First-principles data

When HfZrRh2Sb2 (R3m) is calculated with WC, the effective mass of electrons is 1.63 m0.